DFT results

r2SCAN molecular dynamics gives one impact of a neutral 50 eV Ar atom on aminated monoclinic HfO2(001), with 3.8 bridging NH2 and 3.8 bridging OH per nm², after adding 3.8 HF per nm² (projectile launched perpendicular to the surface, aimed to miss fluorine at height 0.3 Å by 0.12 Å and hafnium at depth 0.8 Å by 1.94 Å, 0 K substrate, negative depths lie above the highest host atom) (remark: the total energy wasn't well conserved; one trajectory, not a mean) a gain in potential energy (at 191.6 fs) of 19.38 eV and a gain in potential energy (at 313.1 fs) of 16.47 eV.